Cu (Fm-3m), ordered alloy with Ru on 1 of 16 Cu sites, neutral Cu15Ru cell of symmetry Im-3m, in tension along [110], other stresses relaxed
functional: DFT-PBEsol
remark: not checked against measurements; earlier instabilities weren't tested; too small to tell from the k-mesh's error
solute-induced relative change in the host's ideal strength in tension: -1.9 %

TiN (Fm-3m), ordered alloy with niobium at a site fraction x = 1/8 on the titanium sublattice, neutral Ti7NbN8 cell of symmetry Fm-3m, in tension along [100], other stresses relaxed
functional: DFT (r2SCAN)
remark: not checked against measurements; earlier instabilities weren't tested; the pure host has one before its peak; too small to tell from the k-mesh's error
solute-induced relative change in the host's ideal strength in tension: -0.4 %